Calculations on amorphous Si-Al-Ba-O-N (cation ratio Si:Al:Ba = 70:22:8, N/(N+O) = 0.44) with r2SCAN+rVV10 (remark: a learned potential made the glass) yield a density of 3.175 g/cm³, an elastic modulus (E) of 145.367 GPa, an average cation coordination of 4.388, a mean bond length ⟨d⟩ of 1.910 Å and a ΔEf of -2.163 eV atom⁻¹.
With r2SCAN+rVV10, we obtain for amorphous Ge–S (26 at.% Ge and 74 at.% S) (remark: a learned potential made the glass) a density of 2.495 g/cm³, an elastic modulus (E) of 11.149 GPa, a mean number of nearest neighbours of 2.520, a mean bond length ⟨d⟩ of 2.205 Å and a ΔEf of -0.212 eV atom⁻¹.
Calculations on amorphous SiGeAlOx (Si:Ge:Al = 59:24:17) with r2SCAN+rVV10 (remark: a learned potential made the glass) yield a density of 2.69 g/cm³.
With r2SCAN+rVV10, we obtain for amorphous Hf-Si-O-N (cation ratio Hf:Si = 77:23, N/(N+O) = 0.25) (remark: a learned potential made the glass) a density of 8.20 g/cm³.
With r2SCAN, we obtain for amorphous Ti–Y (57 at.% Ti and 43 at.% Y) (remark: a learned potential made the glass) a density of 4.525 g/cm³, a mean number of nearest neighbours of 11.807, a mean bond length ⟨d⟩ of 3.196 Å and a ΔEf of 0.215 eV atom⁻¹.
With r2SCAN, we obtain for amorphous Ni–Ir–P (56 at.% Ni, 28 at.% Ir and 16 at.% P) (remark: a learned potential made the glass) a density of 12.6 g/cm³.
With r2SCAN+rVV10, we obtain for amorphous LaTiOx (La:Ti = 54:46) (remark: a learned potential made the glass) a density of 5.339 g/cm³, an elastic modulus (E) of 90.972 GPa, an average cation coordination of 6.419, a mean bond length ⟨d⟩ of 2.277 Å and a ΔEf of -3.608 eV atom⁻¹.
Calculations on amorphous TaAlOx (Ta:Al = 73:27) with r2SCAN+rVV10 (remark: a learned potential made the glass) yield a density of 6.73 g/cm³.
With r2SCAN+rVV10, we obtain for amorphous Sb29Ge18S31Te22 (remark: a learned potential made the glass) a density of 4.777 g/cm³, an elastic modulus (E) of 22.235 GPa, a mean number of nearest neighbours of 2.697, a mean bond length ⟨d⟩ of 2.593 Å and a ΔEf of -0.089 eV atom⁻¹.
Calculations on amorphous Ta55Si45 oxide with r2SCAN+rVV10 (remark: a learned potential made the glass) yield a density of 5.23 g/cm³.
With r2SCAN+rVV10, we obtain for amorphous Si73Ba27 oxynitride with 11% N (remark: a learned potential made the glass) a density of 3.500 g/cm³, an elastic modulus (E) of 64.122 GPa, an average cation coordination of 4.928, a mean bond length ⟨d⟩ of 2.136 Å and a ΔEf of -2.876 eV atom⁻¹.
With r2SCAN+rVV10, we obtain for amorphous Ge–Te–Se–S (14 at.% Ge, 16 at.% Te, 23 at.% Se and 47 at.% S) (remark: a learned potential made the glass) a density of 3.626 g/cm³, an elastic modulus (E) of 15.349 GPa, a mean number of nearest neighbours of 2.330, a mean bond length ⟨d⟩ of 2.326 Å and a ΔEf of -0.048 eV atom⁻¹.